Calculated properties

| crystal | symmetry | case | theory | remark | result |
|---|---|---|---|---|---|
| β-Si3N4 | P63/m | B on Si's site next to C on Si's site, charge +1, Cs symmetry, local vibrational mode: the 2nd highest of 4 found about its light atoms | r2SCAN | further local modes may be missing | fractional contribution of the defect's carbon atom to the kinetic energy of the mode 0.62; fractional contribution to the mode's kinetic energy from the larger contributor of 2 nitrogen atoms 1.40 Å from the defect's carbon 0.11; fraction of the mode's kinetic energy on an N atom 1.40 Å from the defect's C (smaller fraction of 2 such atoms) 0.10; fraction of the mode's kinetic energy on one N atom 1.38 Å from the defect C atom 0.04; angle between the c axis and the displacement of the defect C atom 1 ° |
| CH2CNCH2/RhAl(110) with mixed Al/Rh termination | - | - | r²SCAN+rVV10//rev-vdW-DF2 | the same calculation in rev-vdW-DF2 missed its lab check | ΔE_f (vs. CH4(g), NH3(g), H2(g)) 4.17 eV |